Crystal  Symmetry  Case  Functional  Result
MgCdO2  R-3m  -  HSE06 hybrid DFT  calculated direct band gap 3.44 eV
BaTa6O16  Amm2  (012) slab, on: anion  r2SCAN meta-GGA  energy of adsorption Ead of H bound to an anion -0.22 eV
YPS4  I41/acd  -  r2SCAN+rVV10  net magnetic moment μ 0.00 μB/atom
ZrAsTe  P4/nmm  -  r2SCAN+rVV10  crystal density 7.29 g/cm^3; decomposition energy ΔEd (compound minus competing phases) 52 meV atom⁻¹; E_coh per atom 4.83 eV atom⁻¹; electronic DOS g(EF) 0.33 per eV per atom